DFT results

monoclinic zirconium(IV) oxide (P2_1/c, No. 14), In-on-Zr substitution (In_Zr), charge +1, spin 1, about C1 symmetry, nucleus: O with 2 Zr at 2.08 to 2.13 Å and 1 O at 2.32 Å, 2.98 Å from the atom with the most spin by r²SCAN on HSE06 geometries (remark: a lower, rearranged state exists) => e²qQ/h for ¹⁷O -10.5 MHz, ∫(ρ↑ − ρ↓) dV over the atom's Voronoi cell 0.596 electrons